Computed values

Ca3Ga2O6 in I4/mmm, -2% uniaxial strain along [100]
functional: GW (G0W0 from PBE)
reflectance (589 nm): 9.411 %
RI at 589 nm: 1.885
optical constant k at λ = 589 nm: 0.000
RI at 193 nm: 2.190
optical constant k at λ = 193 nm: 0.237

Lu2IrCo in P4/mmm, No. 123
functional: r2SCAN
reflectance (589 nm): 47.63 %
RI at 589 nm: 2.939
optical constant k at λ = 589 nm: 2.633
RI at 193 nm: 1.689
optical constant k at λ = 193 nm: 2.199